Crystal  Space group  System  Theory  Cell volume per atom [Å3/atom]
ordered Sn0.875Ge0.125  Cm  4 GPa  PBEsol  30.8
K2HOCl  P21/m  -  r2SCAN  21.0
rock-salt CrC  -  -  LDA  8.0
Ru4GeSi  P4/mmm  -  HSE06  14.8
RuCu2Al2  P3m1  -  PET-MAD-S 1.6 (machine-learned potential)  14.4
BaGaAlS4  P4/nbm  -  r2SCAN  26.0
Ti2NbIn  P4/mmm  -  r²SCAN+D3(BJ)-ATM  18.1
In2SeI4  I4/mmm  -  PET-OMat-S (machine-learned potential)  42.9